Computed values

crystalline HfMo–a-HfO2 interface, with 7 interfacial O atoms per nm²; r2SCAN (remark: a learned potential made the glass; this method failed its lab check); effective work function: 3.650 eV